| Crystal | Space group | Case | Method | Remark | Result |
|---|---|---|---|---|---|
| aqueous cleavage of the Si-H bond of Si(SiH3)(PH2)(OH)-H (a cluster model of silicon with phosphorus) by HF2⁻ | - | with 3 extra explicit water molecules and 1 M etchant, via an associative route | r²SCAN-D4/SMD//B3LYP-D4 | this method missed its lab check | Gibbs energy barrier at 25 °C (largest rise from the reactants or any minimum reached first) 49.7 kJ/mol; log10 of the Eyring rate per bond in s⁻¹ (25 °C, 1 mol/L of etchant) 4.1 |
| XeF2 adsorbed on a free monolayer of MoS2, with one top S in 16 missing | - | coverage 0.72 per nm², reacted: split into Xe (unbound), F (on S) and F (on Mo), 2 Xe-F bonds opened | RPBE-D3//r²SCAN+rVV10 | not checked against measurements; other products may be lower | reactive adsorption energy from the gas (negative if exothermic) -3.07 eV |
| a free-standing (001) film of 8 cation layers cut from tetragonal (P42/nmc) ZrO2 | - | indexed on a 3.6 × 3.6 × 5.2 Å cell, with 2 × (O replaced by 2 F) on each face per 26 Å² cell | r²SCAN+rVV10 | not checked against measurements; the film left that phase as it relaxed, and what it became depends on the search | excess stress per face along the cell's 5.08 Å edge (positive if tensile) -5.81 N/m; excess stress per face perpendicular to the cell's 5.08 Å edge (positive if tensile) 0.94 N/m; magnitude of the shear excess stress per face along the cell's 5.08 Å edge 0.03 N/m |
| amorphous Si3N4 surface with 4.3 NH2 nm⁻² and 4.3 NH nm⁻² | - | reaction N-H* + Hf(NMe2)4 → N-Hf(NMe2)3* + HNMe2 (Hf(NMe2)4 = tetrakis(dimethylamido)hafnium) at a full inhibitor layer of CF3COOH (bound by CF3COOH + NH2* → C2O2F3* + NH3; 3.4 per nm²), less one molecule per cell,, cell footprint 1.16 nm² | HSE06-D3(BJ)//r²SCAN+rVV10 | not checked against measurements; its edge-sharing tetrahedra may be unusually reactive; one patch of a glass that a learned potential made; the slab has a lower form | transition-state energy (relative to the separated reactants) 0.12 eV; activation barrier (from the adsorbed state) 0.88 eV; shift of the transition-state energy by the inhibitor (inhibited less uninhibited surface, each at its best site) 1.05 eV; reaction energy (from the separated reactants to the adsorbed products) -0.12 eV; reaction energy (from the separated reactants to the separated products) -0.15 eV |
| gas-phase dissociation PtMe2(cod)⁺ → PtMe(cod) + CH3⁺ | - | cod: 1,5-cyclooctadiene | ωB97M-V//ωB97X-D3(BJ) | not checked against measurements | dissociation energy at 0 K 5.18 eV |
| gaseous ZnI2 | - | name: zinc diiodide | binary-encounter-Bethe (BEB) theory on Hartree-Fock orbitals with an ωB97M-V threshold | not checked against measurements | total electron-impact ionization cross section at 70 eV 12.8 Å²; total electron-impact ionization cross section at 100 eV 11.8 Å²; total electron-impact ionization cross section at 200 eV 8.89 Å²; total electron-impact ionization cross section at 500 eV 5.19 Å²; total electron-impact ionization cross section at 1000 eV 3.19 Å² |
| amorphous In-Ga-Zn-O (In:Ga:Zn = 1:2:1) | - | Ga atom (bonded to 4 O; 2.53 Å from the defect) at interstitial H (charge -1; as a hydroxyl; nearest metals Ga at 2.5 Å, Ga at 2.6 Å, Ga at 2.6 Å, In at 2.7 Å and Ga at 3.4 Å) | r²SCAN | not checked against measurements; a learned potential made the glass; metals trap two of the electrons, and in HSE06 such forms are almost never as stable as charge +1; includes a lasting rearrangement of the glass; without the cell's charged background, about 0.2 eV higher per unit of positive charge; with the core hole its sign may differ | initial-state Ga 1s binding-energy shift (relative to its element's mean in the defect-free film) 0.13 eV; initial-state Ga 1s binding-energy shift (relative to the same atom without the defect) 0.46 eV |
| amorphous Ga-Zn oxide (Ga:Zn = 1:1) | - | O atom (bonded to 2 Ga and 1 Zn; 3.05 Å from the defect) at an O vacancy (charge 0; the missing O was bonded to 1 Ga and 3 Zn; nearest metals Zn at 1.5 Å, Ga at 1.7 Å, Zn at 1.8 Å, Zn at 2.5 Å and Ga at 3.3 Å) | HSE06 on r²SCAN geometries | such values missed their lab check; a learned potential made the glass | quadrupole coupling C_Q of ¹⁷O 5.79 MHz |
| cubic Y2O3 | - | Al_Y-Zr_Y, charge -1, C1 symmetry, local vibrational mode: the only one found about its light atoms, mainly a stretch of O-Al | HSE06 at r²SCAN's lattice | its lab check passed, but had no case like this; the structure may be metastable in r2SCAN | harmonic wavenumber 650 cm-1 |
| Ga dangling bond backed by two As atoms and one O atom near the Al2O3 interface with the cation-terminated (001) face of In0.5Ga0.5As | - | 0.5 Å into the In0.5Ga0.5As from interface 2, the lower cation-terminated (001) face of In0.5Ga0.5As against Al2O3, total charge 0, reaction: Ga• + HCl → Ga-Cl + H | r²SCAN+rVV10 | one path at one site in one model; the dangling bond's spin starts on another atom; the released atom ends up bonded, not free; the products have a lower arrangement; not checked against measurements | reverse barrier 1.15 eV; reaction energy (final less initial state) -1.09 eV |
| germanium substituting for gallium near the interface of amorphous SiO2 on amorphous InGaZnO4, model 2 | - | within non-crystalline InGaZnO4, 4.1 Å from interface no. 1 | HSE | one site in one model; shallow levels aren't counted | stable charge across the gap of amorphous InGaZnO4 1 e |
| ligand-exchange intermediate for MoF5(g) + BH3(g) → MoHF4(g) + BH2F(g) | - | doublet, with both the old and the new bonds | PW6B95-D3(BJ)//ωB97X-D3(BJ) (ωB97X-V for some structures) | not checked against measurements | enthalpy at 298 K relative to the separated reactants -82.0 kJ/mol |
| gaseous 1-isopropylcyclopentadiene (iPrCpH) | - | C atom (bonded to H and 3 C), in the isolated-molecule limit | r²SCAN ΔSCF on r²SCAN+rVV10 geometries | - | core-level C 1s binding energy (from the vacuum level, calibrated to one measured line) 290.68 eV; core-level C 1s binding-energy shift (relative to C bonded to 4 H in gaseous CH4) -0.16 eV; initial-state part of the C 1s shift (relative to C bonded to 4 H in gaseous CH4) 0.91 eV; final-state (screening) part of the C 1s shift (relative to C bonded to 4 H in gaseous CH4) -1.07 eV |
| gas-phase reaction Ru(acac)2(CO)2 + H2 → RuH(acac)(CO)2 + Hacac | - | acac: acetylacetonato | CCSD(T)//PBE0-D3(BJ) | not checked against measurements | reaction enthalpy at 298 K 59.5 kJ/mol |
| H-containing amorphous SiBCN (8 at.% H, simulated as Si28B24N54C8H10) | - | one H2O molecule, at the minimum-energy site of one simulation cell, centre 1.89 Å from the closest atom of the guest-free glass, closest contact O···B = 1.59 Å | rev-vdW-DF2 on r²SCAN+rVV10 geometries | not checked against measurements; the glass is a bond-switching model; for the intact gas, which may also react with the glass | solution energy (from the free gas, negative if bound) -0.64 eV |
| free-standing wz-AlN(10-10) (bulk space group P6_3mc, thickness of 6 cation layers) | - | both in-plane lattice parameters strained by -2%, bare faces | one-shot HSE06 on r²SCAN+rVV10 orbitals and geometries | not checked against measurements; the k-mesh can miss a band edge | electron affinity (from the bulk band edge, mean of both faces) 0.98 eV |
| H2S/H:4H-SiC(000-1), with each top-layer C bonded to a single H | - | adsorbed as the whole molecule, 1.02 per square nanometre | RPBE-D3//r²SCAN+rVV10 | not checked against measurements | adsorption energy (negative if bound) -0.20 eV |
| InGaZnO4 | P2/m | Li on Zn's site, Ga and Zn ordered in rows, charge +1, spin 1, about C1 symmetry, nucleus: In with 6 O at 2.15 to 2.26 Å, 3.09 Å from the atom with the most spin | r²SCAN on HSE06 geometries | - | quadrupole coupling eQVzz/h of ¹¹⁵In 193 MHz; net spin on the atom (in its Voronoi cell) -0.003 electrons |
| (0001)-oriented α-Al2O3 with its surface hydroxylated to 15.3 bridging OH per nm² | - | O atom (in C2H6AlO3; bonded to C and O; accepting an H bond from O) of the adsorbed product of the step O-AlMe2* + O3 → O-AlMe(CH2-OOOH)* (earlier: AlMe3 monomer binds at O-H and loses Me as CH4), adsorption density 0.73 nm⁻² | r²SCAN on r²SCAN+rVV10 geometries | the product may have lower forms; less sure, as electrons probably drifted into a level that the hole pulls down | Bader charge of O (with the core hole, counting its charge) -0.35 e; adsorbate's gain of Bader electrons with the core hole (which overstates the charge transfer) 0.15 |
| Ti segregated at the fcc Ir Σ5 (210)[001] symmetric tilt GB | - | substitutional solute on the Ir site, 6.05 atoms nm⁻² | r²SCAN + Landauer transport | this method missed its lab check on pure metals' clean boundaries; may not be converged | specific resistance added to the clean boundary's 0.699 fΩ m²; specific resistance 1.15 fΩ m²; mean electron reflection probability 70.3 %; Landauer conductance per area 0.6089 ×10¹⁵ S/m² |
| interstitial H in a non-crystalline In-Ga-Zn mixed oxide (In:Ga:Zn = 10:1:1 by moles of metal) | - | total charge -1, r(H–In)₁ = 1.74 Å, r(H–In)₂ = 1.96 Å, r(H···O) = 2.51 Å to the nearest O | r²SCAN | a learned potential made the glass; this method's wavenumbers just missed their lab check | highest harmonic wavenumber of H 1882 cm-1; Bader charge of H -0.40 e |
| the reaction SiCl2I2* → SiCl2I* + I* on Ru/Si-terminated CsCl-type RuSi(110) | - | - | harmonic transition-state theory on rev-vdW-DF2 | this method missed its lab check on barriers; it probably has a faster way to split | log10 of the forward rate constant in s⁻¹ (200 °C) 11.9; log10 of the forward rate constant in s⁻¹ (300 °C) 12.1; log10 of the forward rate constant in s⁻¹ (400 °C) 12.3; log10 of the backward rate constant in s⁻¹ (300 °C, per site at unit coverages) -3.7; log10 of the reaction probability per collision from the gas (300 °C) 0.0 |
| SiClF2 on Si-terminated TaSi2(10-12) | - | - | optB88-vdW//rev-vdW-DF2 | the same calculation in rev-vdW-DF2 missed its lab check | formation energy (against HF(g), SiH4(g), HCl(g) and H2(g)) -4.19 eV |
| amorphous In-Ga-Zn-O (In:Ga:Zn = 1:1:4) | - | O atom (neighbours Zn at 1.91 Å (which has 3 O), Zn at 1.96 Å (4 O), Zn at 1.98 Å (4 O), Zn at 2.02 Å (4 O); 2.9 Å from the defect) at an O vacancy (charge +2; the missing O was bonded to 1 In, 1 Ga and 1 Zn; nearest metals In at 2.2 Å, Zn at 2.3 Å, Ga at 2.8 Å, Zn at 3.1 Å and Zn at 3.4 Å) | r²SCAN with a full core hole | such values missed their lab check; a learned potential made the glass | shift of the onset of the O K-edge absorption (relative to the same atom without the defect) -0.06 eV; shift of the centroid of the O K-edge absorption (relative to the same atom without the defect) -0.13 eV |